Computed values

Crystal & Space group & Theory & Remark & Bulk over shear modulus & Longitudinal sound speed [km/s] & Transverse sound speed [km/s] & Mean sound speed [km/s] & Debye temperature [K] & Minimum lattice thermal conductivity [W/(m K)] \\
\hline
Al$_9$Cu$_2$Y$_3$ & No. 71 & r2SCAN & metallic, and in good metals electrons carry most of the heat & 1.38 & 6.52 & 3.96 & 4.38 & 495 & 1.2 \\
ScYLa$_2$ & No. 47 & r2SCAN & metallic, and in good metals electrons carry most of the heat & 1.69 & 3.41 & 1.96 & 2.18 & 202 & 0.40 \\
PdCa$_4$O$_6$ & No. 167 & r2SCAN & - & 1.98 & 6.81 & 3.74 & 4.17 & 533 & 1.5 \\
Ir$_2$ScSi$_2$ & No. 129 & r2SCAN & metallic, and in good metals electrons carry most of the heat & 3.56 & 5.22 & 2.36 & 2.66 & 316 & 0.88 \\
DyLiS$_2$ & No. 166 & r2SCAN & - & 1.65 & 4.44 & 2.57 & 2.85 & 311 & 0.72 \\
HfZr2Ge2 & P4/mbm & r2SCAN & metallic, and in good metals electrons carry most of the heat & 1.51 & 5.38 & 3.19 & 3.53 & 392 & 0.91 \\
Au$_2$Y$_2$Si$_3$ & No. 63 & r2SCAN & metallic, and in good metals electrons carry most of the heat & 2.04 & 4.83 & 2.63 & 2.93 & 327 & 0.79 \\
ordered Cd$_{0.5}$Zn$_{0.5}$S & No. 33 & r2SCAN & - & 2.81 & 4.74 & 2.33 & 2.61 & 277 & 0.66 \\
FeNa$_2$KO$_3$ & No. 62 & r2SCAN+U & - & 1.90 & 5.82 & 3.23 & 3.60 & 438 & 1.1 \\
MgAg$_2$GeO$_4$ & No. 82 & r2SCAN & - & 8.43 & 4.58 & 1.47 & 1.67 & 208 & 0.73 \\
Al$_4$AuYGe$_2$ & No. 166 & r2SCAN & metallic, and in good metals electrons carry most of the heat & 1.67 & 5.40 & 3.12 & 3.46 & 381 & 0.89 \\
Th3Ge2 & P4/mbm & r2SCAN & metallic, and in good metals electrons carry most of the heat & 1.84 & 3.77 & 2.11 & 2.35 & 235 & 0.50 \\
C$_3$H$_{18}$ClLaNO$_{13}$P$_3$ & No. 9 & r2SCAN+rVV10 & - & 1.89 & 4.64 & 2.58 & 2.87 & 404 & 1.2 \\
Y8RhPt5 & I-4 & r2SCAN & metallic, and in good metals electrons carry most of the heat & 4.87 & 3.51 & 1.41 & 1.60 & 166 & 0.43 \\
Bi3In4S10 & P-1 & r2SCAN & - & 2.00 & 3.65 & 2.00 & 2.23 & 232 & 0.52 \\
Ni2Sc3B2N3 & I4/mmm & r2SCAN & metallic, and in good metals electrons carry most of the heat & 1.72 & 8.67 & 4.96 & 5.51 & 753 & 2.2 \\
AlIr$_3$Y$_2$Si$_4$ & No. 115 & r2SCAN & metallic, and in good metals electrons carry most of the heat & 3.33 & 5.14 & 2.38 & 2.68 & 312 & 0.84 \\
SnLa$_2$Se & No. 63 & r2SCAN+rVV10 & metallic, and in good metals electrons carry most of the heat & 1.97 & 4.10 & 2.25 & 2.51 & 240 & 0.49 \\
Ba4PtN & C2/m & r2SCAN+rVV10 & metallic, and in good metals electrons carry most of the heat & 3.28 & 2.21 & 1.03 & 1.16 & 101 & 0.20 \\
C$_8$H$_{10}$CdCl$_2$N$_4$ & No. 7 & r2SCAN+rVV10 & - & 2.60 & 3.28 & 1.65 & 1.85 & 246 & 0.73 \\
Mg3ZnO4 & Pm-3m & r2SCAN & - & 1.46 & 8.62 & 5.16 & 5.71 & 805 & 2.4 \\
KNdS$_2$O$_8$ & No. 14 & r2SCAN & - & 1.62 & 4.60 & 2.68 & 2.97 & 369 & 0.97 \\
Cs2GeCl5F & I4mm & r2SCAN+rVV10 & - & 1.85 & 2.73 & 1.53 & 1.70 & 166 & 0.35 \\
IrTa$_8$ & No. 139 & r2SCAN & metallic, and in good metals electrons carry most of the heat & 3.31 & 4.24 & 1.97 & 2.22 & 254 & 0.68 \\
Li2O2 & C2/m & r2SCAN & - & 1.91 & 7.55 & 4.19 & 4.67 & 674 & 2.1 \\
Zn$_6$Cu$_5$Mn & No. 71 & r2SCAN & metallic, and in good metals electrons carry most of the heat & 3.13 & 4.62 & 2.19 & 2.46 & 314 & 0.92 \\
InTi$_6$Sb & No. 38 & r2SCAN & metallic, and in good metals electrons carry most of the heat & 2.32 & 5.44 & 2.85 & 3.18 & 362 & 0.90 \\
Li2UMo2O10 & P-1 & r2SCAN & - & 1.45 & 3.19 & 1.91 & 2.12 & 254 & 0.64 \\
ordered Hf$_{0.5}$Ti$_{0.5}$VGe & No. 107 & r2SCAN & metallic, and in good metals electrons carry most of the heat & 1.83 & 5.44 & 3.06 & 3.40 & 403 & 1.0 \\
IrRhTi & No. 194 & r2SCAN & metallic, and in good metals electrons carry most of the heat & 2.71 & 5.42 & 2.69 & 3.02 & 371 & 1.0 \\
In$_{11}$S$_{16}$ & No. 115 & r2SCAN & metallic, and in good metals electrons carry most of the heat & 2.88 & 4.15 & 2.02 & 2.27 & 234 & 0.55 \\
BaSrCa6 & P-6m2 & r2SCAN & metallic, and in good metals electrons carry most of the heat & 2.31 & 3.38 & 1.77 & 1.98 & 163 & 0.29 \\